Simulation summary

| compound | space group | system | theory | remark | result |
|---|---|---|---|---|---|
| rhombohedral RhPt | #166 | strained +2.4% in shear between [11̄00] and [112̄0] | DFT (PBEsol) | - | mean nearest-neighbour (NN) spacing 2.698 Å; minimum first-shell distance around Rh 2.698 Å; longest Rh bond length in the first coordination shell 2.754 Å |
| CdSnSiGeO7 | P1 | -2.4% uniaxial strain along [010] | mBJ | doubtful | hole effective mass m_h* harmonically averaged over directions 2.215 m₀ |
| Ga3PSb2 | C2221 | - | DFT-LDA | - | relative energy vs. I4̄m2 ordering -25.55 meV/atom |
| trigonal Mo₃RuPt₂Si₃ | #156 | - | DFT (PBE) | - | volumetric mass density 9.450 g/cm^3; mean nearest-neighbour (NN) spacing 2.513 Å; unit cell dimension a 4.042 Å; lattice parameter c 10.72 Å; Pt-site bond length averaged over the 8 nearest neighbours 2.589 Å |
| orthorhombic ordered BeSn₀.₅Si₀.₅N₂ | #40 | - | vdW-DF | - | hole effective mass m_h* harmonically averaged over directions 0.710 m₀ |
| monoclinic ZrGePbO₆ | #3 | - | DFT (PBEsol) | - | V/N 22 Å³ per atom |
| monoclinic Mg₂ZnCl₆ | #12 | (100)-plane biaxial strain: -1% | SevenNet-0+D3(BJ) (machine-learned potential) | - | V/N 22 Å³ per atom |
| rhombohedral GaScAl₂O₆ | #146 | (0001)-plane biaxial strain: -2.25% | GW (G₀W₀@PBE) | - | calculated E_g^dir 7.348 eV |